HSE06 ΔSCF on r2SCAN+rVV10 geometries gives a C atom (in CHMnO2; bonded to H and 2 O) of the adsorbed product of the step O-Mn(EtCp)* + HCOOH → O-Mn(O2CH)* + EtCpH (earlier: Mn(EtCp)2 binds at O-H and loses EtCp as EtCpH) on α-cristobalite SiO2(101) surface with 4.9 single silanol groups per nm² (adsorbed at a surface density of 0.61 × 10¹⁴ per cm²) (remark: its lab check passed, but had no case like this; the product may have lower forms; less sure, as electrons probably drifted into a level that the hole pulls down) a C 1s binding energy (referenced to the vacuum level of the adsorbate-free surface, calibrated to one measured line) of 294.68 eV.

HSE06 ΔSCF on r2SCAN+rVV10 geometries predicts that a C atom (bonded to 3 H and C; one of 3 alike) of intact adsorbed GaEt3 on bare monoclinic HfO2(001) (coverage 0.95 per nm²) (remark: its lab check passed, but had no case like this; the surface is metastable, as it has a lower form) has a C 1s binding energy (referenced to the vacuum level of the adsorbate-free surface, calibrated to one measured line) of 289.81 eV.

HSE06 ΔSCF on r2SCAN+rVV10 geometries predicts that a C atom (bonded to 3 H and Al, and to Al of the surface) of intact adsorbed AlMe3 on bare amorphous Al2O3 (coverage 0.90 per nm²) (remark: its lab check passed, but had no case like this; one small patch, and a learned potential made the glass; at best metastable, as a reacted form is lower) has a C 1s binding energy (referenced to the vacuum level of the adsorbate-free surface, calibrated to one measured line) of 289.97 eV.

r2SCAN ΔSCF on r2SCAN+rVV10 geometries predicts that a C atom (in C14H18Ru; bonded to H and 2 C, and to Ru of the surface; C-C 1.44 Å, C-surface Ru 2.26 Å; one of 2 alike) of reacted Ru(EtCp)2 (rearranged) on bare Ru(0001) slab (adsorbed at a surface density of 0.99 × 10¹⁴ per cm²) (remark: its lab check passed, but had no case like this; other products may be lower) has a C 1s binding energy (referenced to the Fermi level, calibrated to one measured line) of 284.14 eV.